Computed values

compound	system	functional	shortest distance from the molecule's O to the surface's Cu [Å]	net Bader charge of the adsorbed molecule [e]
clean (111) facet of Cu	benzoic acid adsorbed, 0.88 nm² cell	r2SCAN+rVV10	2.25	-0.07